Calculated properties

When the etch step (*Si)2SiBr2 + HBr(g) → (*Si)SiBr3 + *SiH (HBr breaking the Si-Si back bond; once the site has reacted with 1 HBr) on Si(111) capped by a monolayer of Br, one on each topmost Si (cell area 1.15 nm²) is calculated with HSE06-D3(BJ)//r2SCAN+rVV10 (remark: not checked against measurements; includes the strain of a crowded layer), the adsorption energy before reaction (negative if bound) is -0.28 eV. When the reaction OH* + aniline → NHPh* + H2O (surface group's replacement) on α-cristobalite SiO2(101) with 4.9 Q3 silanols (single Si-OH) per nm² (surface supercell of 1.63 nm²) is calculated with ωB97M-V//r2SCAN+rVV10 (remark: not checked against measurements), the adsorption energy before reaction (negative if bound) is -0.81 eV, the reaction energy (from the separated reactants to the separated products) is 0.19 eV, the reaction energy (from the separated reactants to the separated products, at the best site found) is 0.12 eV, the reaction energy (from the separated reactants to the adsorbed products, before desorption) is -0.05 eV and the desorption energy of the gaseous product is 0.24 eV.